At the rev-vdW-DF2 level, Sn4SSe2Te (space group #6) shows a d_avg (Sn site to first-shell neighbours) of 2.771 Å.